First-principles data

At the r2SCAN molecular dynamics level, the recoil ejection of TiH from the surface of initially bare TiN(100), then modified (added H: 1.4 per nm²) (kick along the outward normal to the group TiH as a whole, which has 5 Ti-N bonds to the surface and whose Ti lies 1.75 Å below the highest atom, 0.71 nm² cell at 0 K, one trajectory after a recoil of 8.95 eV) shows an atomic-sphere magnetic moment of the TiH group at t = 8.8 fs of 0.00 μB, an atomic-sphere magnetic moment of the TiH group at t = 19.3 fs of 0.76 μB, an atomic-sphere magnetic moment of the TiH group at t = 29.8 fs of 1.27 μB, an atomic-sphere magnetic moment of the TiH group at t = 43.3 fs of 1.59 μB, an atomic-sphere magnetic moment of the TiH group at t = 62.8 fs of 1.97 μB and an atomic-sphere magnetic moment of the TiH group at t = 88.3 fs of 2.04 μB.